Formula & Space group & Theory & Result \\
\hline
Ti$_{2}$I$_{5}$Br & Cm, monoclinic & DFT-HSE06 & magnetic moment 0.2 μB per atom \\
AgAuSn & F$\bar{4}$3m, cubic & PET-OMat-S (machine-learned potential) & mean atomic volume 23 Å³ per atom \\